Calculated properties

Calculations on Hg2Zn5S7 [I-4m2] with HSE12s+SOC yield an average volume per atom of 21.5 Å^3/atom.